Calculated properties

Q: What does r2SCAN give for an In atom (with a share of the trapped electrons; neighbours O at 2.06, 2.20 and 2.30 Å; nearest metal Zn at 2.64 Å; 3.51 Å from the defect) at interstitial H (charge -1; as a hydroxyl; nearest metals Ga at 2.6 Å, Ga at 2.7 Å, In at 2.9 Å, Ga at 3.0 Å and Ga at 3.4 Å) in glassy InGaZnO4 (remark: a learned potential made the glass; metals trap two of the electrons, and in HSE06 such forms are almost never as stable as charge +1; includes a lasting rearrangement of the glass)?
A: The gain of s electrons in the atom's sphere (relative to the same atom without the defect) is 0.17.

Task: estimate the r2SCAN+rVV10 result for one triplet O2 molecule in ZrSiO4 with an amorphous structure (at one cell's bottleneck, in a ring of 2 Zr, 3 Si and 5 O atoms, centred 1.89 Å from the nearest atom of the undisturbed glass, closest contact O to O 2.21 Å) (remark: not checked against measurements; a learned potential made the glass; the search can miss sites where the gas takes an electron or reacts).
Answer: barrier to permeation (highest point of the easiest path through the glass, relative to the free gas) 2.05 eV, barrier to diffusion (highest point of the easiest path through the glass, relative to the lowest site) 1.91 eV and zero-point correction to the barrier to permeation 0.05 eV

Q: What does transition-state theory on RPBE//r2SCAN+rVV10 give for the etch step (*Ge)2GeBr2 + HBr(g) → (*Ge)GeBr3 + *GeH (HBr breaking the Ge-Ge back bond; once the site has reacted with 1 HBr) on Ge(100)-(2×1), with one Br on each dimer atom (1.28 nm² cell) (remark: r2SCAN+rVV10 missed its lab check on barriers; a higher saddle may lie on the way; includes the strain of a crowded layer)?
A: The log10 of the rate of crossing the barrier in s⁻¹ (from the gas at 1 Torr, per free site, 25 °C) is -31.5, the log10 of the rate of crossing the barrier in s⁻¹ (from the gas at 1 Torr, per free site, 250 °C) is -16.9 and the log10 of the rate of crossing the barrier in s⁻¹ (from the gas at 1 Torr, per free site, 600 °C) is -9.0.

Task: estimate the r2SCAN+rVV10 result for HfO2 in the centrosymmetric orthorhombic Pbcn structure with yttrium and titanium substituting for 12.5% and 6.25% of the cations, respectively, and charge-balancing vacancies at 3.12% of the oxygen positions (zero pressure, one Hf26Y4Ti2O62 SQS).
Answer: effective coordination number of O 2.8 and mean bond length of O 2.074 Å

Task: estimate the r2SCAN-D4/SMD//B3LYP-D4 with no outer waters result for the aqueous conversion of [TiO(C2H3O2)2(OH)2]²⁻ (distorted octahedral, singlet, ligand bound by 3 carboxyl O) to [TiO(C2H3O2)2(OH)2(H2O)]²⁻ (octahedral, singlet, ligand bound by 2 carboxyl O) (balanced by liquid water; ligand, in any protonation state: acetate) (remark: not checked against measurements).
Answer: standard Gibbs energy change at 25 °C 1.4 kJ/mol

Q: What does PBEsol at r2SCAN's lattice give for O_i–O_i in polar orthorhombic HfO2 (Pca2_1, orthorhombic) (charge -4, at a 3-fold site of O, C1 symmetry, local vibrational mode: the only one found about its light atoms) (remark: its lab check passed, but had no case like this; may lie within the host's longitudinal optical band)?
A: The harmonic wavenumber is 799 cm-1.

Q: What does B2GP-PLYP-D3(BJ)//ωB97X-D3(BJ) give for the gas-phase dissociative ionization e⁻ + RhCp(NCMe) → RhCp⁺ + MeCN + 2 e⁻ (NCMe: acetonitrile) (remark: not checked against measurements)?
A: The thermochemical threshold energy at 0 K is 8.34 eV.

Q: What does r2SCAN on HSE06 geometries give for O_N–B_N in h-BN (P6_3/mmc, hexagonal) (at the measured lattice, charge 0, spin 1/2, about C1 symmetry, nucleus: N with 3 B at 1.44 to 1.45 Å, 3.27 Å from the atom with the most spin, the higher in isotropic coupling's size of 2 such) (remark: in a test radical the isotropic part was over 25% off the all-electron value)?
A: The isotropic ¹⁴N hyperfine coupling a is 4.74 MHz and the axial ¹⁴N hyperfine coupling b (A∥ = a + 2b) is 1.15 MHz.

Q: What does r2SCAN give for an additional silver atom in the amorphous Al3O3N matrix (charge state -1, E_F at midgap, averaged over the lowest-energy site of each cell) (remark: not checked against measurements; a learned potential made the glass)?
A: The solution energy (against bulk Ag) is 3.58 eV and the solution energy (against a free Ag atom) is 0.71 eV.

Task: estimate the PBEsol ΔSCF on r2SCAN+rVV10 geometries result for a C atom (in C2H6N; bonded to 3 H and N; one of 2 alike) of the adsorbed product of the step SiMe3(NMe2) → SiMe3* + NMe2* on W(110), with half a layer of O in threefold hollows (2×1) (coverage 0.88 per nm²) (remark: not checked against measurements; the product may have lower forms).
Answer: core-level C 1s binding-energy shift (relative to C bonded to 3 H and N in gaseous SiMe3(NMe2), after adding the adsorbate-free surface's work function) -0.83 eV

Task: estimate the RPBE on r2SCAN geometries result for Sb diffusion by exchange with a vacancy in trigonal Al3Ni2 (P-3m1, trigonal) (on the Al sublattice, in a pair with one Al vacancy) (remark: not checked against measurements; an upper bound; activation energies built on it missed their lab check).
Answer: migration barrier (within the (001) plane) 1.27 eV, upper bound on the migration barrier (in all three dimensions) 1.76 eV and top of the highest hop in which the guest moves (above the lowest guest-vacancy pair) 1.01 eV

Task: estimate the harmonic transition-state theory on rev-vdW-DF2 result for the reaction CH2C* → CH2* + C* on Al/Cu-terminated η2-CuAl(001) (axes b < c < a) (remark: this method missed its lab check on barriers).
Answer: log10 of the forward rate constant in s⁻¹ (200 °C) -7.4, log10 of the forward rate constant in s⁻¹ (300 °C) -3.9, log10 of the forward rate constant in s⁻¹ (400 °C) -1.4 and log10 of the backward rate constant in s⁻¹ (300 °C, per site at unit coverages) -1.7

Q: What does RPBE on rescaled rev-vdW-DF2 geometries give for subsurface interstitial N under the Mo(100) surface (1.3 N atoms/nm², most stable site 2.15 to 4.3 Å deep) (remark: the same calculation in rev-vdW-DF2 missed its lab check on pure metals; reference state: run without spin, though it may be magnetic)?
A: The energy relative to N on the surface is 2.60 eV.

Task: estimate the r2SCAN on HSE06 geometries result for Ga on Zr's site next to a vacancy of O in monoclinic ZrO2 (P21/c) (charge -2, spin 1/2, on the O site with 3 Zr at a mean 2.09 Å, about C1 symmetry, nucleus: Zr with 7 O at 2.04 to 2.27 Å, 3.46 Å from the atom with the most spin) (remark: hardly checked against measurements for such a metal; much of the isotropic part may be the PAW potential's error; the isotropic part is numerically unsure by about 3 MHz; the orbital term is left out, and may be large; the isotropic part lacks core polarization; in a test radical the isotropic part was over 25% off the all-electron value).
Answer: isotropic ⁹¹Zr hyperfine coupling a -8.94 MHz

Q: What does RPBE on r2SCAN geometries give for Ni diffusion by exchange with a vacancy in hexagonal MoP (P-6m2, hexagonal) (on the P sublattice, in a pair with one P vacancy) (remark: not checked against measurements; an upper bound; activation energies built on it missed their lab check)?
A: The migration barrier (within the (001) plane) is 1.71 eV, the upper bound on the migration barrier (in all three dimensions) is 3.25 eV and the top of the highest hop in which the guest moves (above the lowest guest-vacancy pair) is 0.82 eV.

Q: What does LDA on rescaled PBEsol geometries give for the open [1-100] step on the (0001) surface of hexagonal Ti (P6_3/mmc, hexagonal) (vicinal (1 1 -2 11), 8.0 Å terraces, step height 1 ML, no reconstruction, avg. of 2 alternating steps) (remark: the same calculation in r2SCAN+rVV10 missed its lab check)?
A: The step formation energy per period is 517 meV and the step formation energy per length is 104.2 meV/Å.

Q: What does r2SCAN give for an In atom (bonded to 6 O; 2.80 Å from the defect) at interstitial H (charge +1; as a hydroxyl; nearest metals In at 2.7 Å, Zn at 2.7 Å, Zn at 2.8 Å, In at 2.8 Å and In at 2.9 Å) in amorphous InGaZnO_x (In/Ga/Zn molar ratio 4/1/1) (remark: not checked against measurements; a learned potential made the glass; without the cell's charged background, about 0.2 eV higher per unit of positive charge; with the core hole its sign may differ)?
A: The initial-state In 1s binding-energy shift (relative to its element's mean in the defect-free film) is 0.69 eV and the initial-state In 1s binding-energy shift (relative to the same atom without the defect) is 0.04 eV.

Q: What does r2SCAN ΔSCF on r2SCAN+rVV10 geometries give for a surface Si atom (bonded to 4 Ni and Si, and to C of the adsorbate; 0.1 Å above the adsorbate-free surface's top heavy atom) beside intact adsorbed CF3 on clean (010) face of orthorhombic NiSi (Pnma, shortest axis b) (coverage = 0.89/nm2) (remark: its lab check passed, but had no case like this; the thin slab distorts; the surface is metastable, as it has a lower form; at best metastable, as a reacted form is lower)?
A: The core-level Si 2p3/2 binding energy (from the Fermi level, calibrated to one measured line) is 99.34 eV, the core-level Si 2p3/2 binding-energy shift (relative to the substrate's own line) is -0.22 eV, the initial-state part of the Si 2p3/2 shift (relative to the substrate's own line) is -0.33 eV and the final-state (screening) part of the Si 2p3/2 shift (relative to the substrate's own line) is 0.11 eV.

Task: estimate the rev-vdW-DF2 result for an ordered monolayer of the thiol C11H22S (R-SH → RS* + ½ H2, R = undec-10-enyl) on bare Ta(110) substrate (surface density 5.21 molecules per nm², 2 in each cell) (remark: this kind of calculation missed its lab check).
Answer: monolayer thickness (from the uncoated surface's top atom to the molecules', not counting H) 14.2 Å

Q: What does HSE06 on r2SCAN geometries give for an O atom (bonded to 2 Ga and 1 Zn; 2.65 Å from the defect) at an O vacancy (charge +2; the missing O was bonded to 1 In and 2 Ga; nearest metals Ga at 2.0 Å, In at 2.4 Å, Ga at 3.0 Å, Ga at 3.1 Å and Ga at 3.2 Å) in amorphous In-Ga-Zn oxide (In:Ga:Zn = 1:2:1) (remark: such values missed their lab check; a learned potential made the glass)?
A: The quadrupole coupling C_Q of ¹⁷O is 5.03 MHz.

Task: estimate the TASK on r2SCAN geometries result for F-43m GaSb containing 5.5×10²⁰ cm⁻³ of P_Sb defects (3.12% of Sb sites) (regular array of uncharged dopant atoms, r2SCAN+rVV10-optimized cell of the undoped host, spin-orbit effects omitted) (remark: not checked against measurements).
Answer: shift of the valence band edge on doping (aligned at the host's cores) -0.031 eV, spectral weight kept by the valence band edge 98 %, share of the valence band edge on P 1.1 %, shift of the conduction band edge on doping (aligned at the host's cores) -0.076 eV, spectral weight kept by the conduction band edge 98 % and share of the conduction band edge on P 3.1 %

Q: What does HSE06 (partly with r2SCAN force constants) + T-matrix and Boltzmann transport give for interstitial Mg in zinc-blende InAs (F-43m) (charge +2, no free-carrier scattering, 1e20 defects/cm³) (remark: the same calculation in r2SCAN missed its lab check on dopants that give free carriers; the defect's scattering is probably a little low)?
A: The lattice thermal conductivity at 200 K is 27.7 W/(m K), the lattice thermal conductivity at 400 K is 14.4 W/(m K) and the lattice thermal conductivity at 600 K is 9.42 W/(m K).

Task: estimate the ωB97M-V//ωB97X-D3(BJ) result for the gas-phase dissociation SbMe2(OSiMe3)⁻ → SbMe(OSiMe3) + CH3⁻ (remark: not checked against measurements; the ion is at best metastable).
Answer: dissociation energy at 0 K 2.47 eV

Q: What does r2SCAN+rVV10 give for a single Ga adatom on Cu(110) (remark: this method missed its lab check on barriers)?
A: The hopping diffusion barrier in the easiest direction is 0.261 eV, the hopping diffusion barrier in the second easiest direction is 0.899 eV and the barrier for exchange with a surface atom is 0.307 eV.

Q: What does HISS give for V_O with added N near the a-HfO2/a-In3GaZn2O8 interface (0.5 Å from interface 1 on the amorphous In3GaZn2O8 side) (remark: one site in one model; the passivant doesn't stay bonded at the defect; includes a wider rearrangement of the stack; the same calculation in HSE06 missed its lab check)?
A: The transition level above valence band of amorphous In3GaZn2O8 (+5/0) is 2.01 eV.

Task: estimate the r2SCAN with semicore states result for a Ga atom (bonded to 5 O at 1.85 to 2.06 Å) in glassy Ga2O3 (defect-free, melt-quenched sample 6) (remark: such values missed their lab check; a learned potential made the glass).
Answer: quadrupole coupling C_Q of ⁷¹Ga -11.8 MHz

Task: estimate the HSE06 ΔSCF on r2SCAN+rVV10 geometries result for a C atom (in C2H5Zn; bonded to 2 H, C and Zn) of the adsorbed product of the step O-H* + ZnEt2 → O-ZnEt* + C2H6 on β-Si3N4(0001) with 6.0 OH and 6.0 NH per nm² (coverage 0.67 per nm²) (remark: not checked against measurements; the surface is metastable, as it has a lower form; the product may have lower forms).
Answer: core-level C 1s binding-energy shift (relative to C bonded to 2 H, C and Zn in gaseous ZnEt2) 0.18 eV

Task: estimate the HSE06 ΔSCF on r2SCAN+rVV10 geometries result for a B atom (in BCl2; bonded to 2 Cl, and to Si of the surface) of the adsorbed product of the step Si-H* + BCl3 → Si-BCl2* + HCl on Si0.5Ge0.5(100)-(2×1):H with one H per dimer atom (coverage = 0.82/nm2) (remark: not checked against measurements; one random arrangement of the alloy; the product may have lower forms; less sure, as electrons probably drifted into a level that the hole pulls down).
Answer: core-level B 1s binding-energy shift (relative to B bonded to 3 Cl in gaseous BCl3) -4.22 eV

Q: What does harmonic transition-state theory on rev-vdW-DF2 give for the splitting of adsorbed C2H5 into adsorbed C2H4 and one hydrogen adatom on the silicon-terminated (210) face of HfSi (axis lengths b < c < a) (remark: this method missed its lab check on barriers)?
A: The log10 of the forward rate constant in s⁻¹ (200 °C) is 9.8, the log10 of the forward rate constant in s⁻¹ (300 °C) is 10.4, the log10 of the forward rate constant in s⁻¹ (400 °C) is 10.9 and the log10 of the backward rate constant in s⁻¹ (300 °C, per site at unit coverages) is 10.0.

Q: What does LAK on r2SCAN geometries give for a Zn atom (bonded to 5 O; 3.43 Å from the defect) at interstitial H (charge -1; as a hydroxyl; nearest metals Zn at 2.4 Å, Zn at 2.6 Å, Zn at 2.7 Å, Zn at 2.9 Å and Zn at 3.0 Å) in amorphous In-Zn oxide (In:Zn = 1:5) (remark: such values missed their lab check; a learned potential made the glass; it may ionize in a larger cell; metals trap two of the electrons, and in HSE06 such forms are almost never as stable as charge +1)?
A: The quadrupole coupling C_Q of ⁶⁷Zn is 11.3 MHz.

Q: What does r2SCAN+rVV10//rev-vdW-DF2 give for the reaction CH3OH* → CH3O* + H* on Ru(10-15) precovered with 5.9 C2H5 per nm² (1.35 nm² cell) (remark: the same calculation in rev-vdW-DF2 missed its lab check on clean surfaces' barriers; the layer has a lower arrangement that the search missed; the search may have missed a lower arrangement of the layer)?
A: The activation barrier from the adsorbed reactant is 0.68 eV and the energy of the transition state less that on the clean surface, both relative to the gas is 0.71 eV.

Task: estimate the PBE0-D3(BJ)/SMD//B3LYP-D4 result for the aqueous cleavage of the Si-O bond of Si(C6H5)(OH)2-OSiH3 (a cluster model of a low-k film or a silane's monolayer) by HF (plus 3 explicit H2O, etchant conc. 1 M, proceeding associatively) (remark: this method missed its lab check).
Answer: Gibbs energy of the reactant complex relative to the separated reactants (25 °C) 5.9 kJ/mol, Gibbs energy of the first transition state relative to the separated reactants (Si-F forms, 25 °C) 54.5 kJ/mol, Gibbs energy of the first intermediate relative to the separated reactants (adduct, 25 °C) 46.4 kJ/mol, Gibbs energy of the second intermediate relative to the separated reactants (adduct, 25 °C) 42.0 kJ/mol, Gibbs energy of the third transition state relative to the separated reactants (Si-O breaks, 25 °C) 46.3 kJ/mol and Gibbs energy of the product complex relative to the separated reactants (25 °C) 6.1 kJ/mol